* Tl2SeO3 (space group Cm): r2SCAN+rVV10 (remark: without LO-TO splitting) maximum zone-center phonon frequency (no LO-TO splitting) 794 cm⁻¹